crystal; space group; system; method; result
Ti6RuAlC4; #187; -; SOGGA11; density of states within about 0.4 eV of the Fermi level 0.399 states/eV per atom
Hf2Ti2Al3; #65; V_{Hf}^0, 28-atom cell; mBEEF; density of states within about 0.4 eV of the Fermi level 0.705 states/eV per atom
CrRh4Ga3; #166; -; r2SCAN+rVV10; "density of states within about 0.4 eV of the Fermi level 0.423 states/eV per atom; spin polarisation near the Fermi level 57.96 %; largest spin moment on one atom 3.150 μB"
K2HfTaO6; #225; Ca_{K}, 1 in 8; DFT-PBEsol; density of states within about 0.4 eV of the Fermi level 0.420 states/eV per atom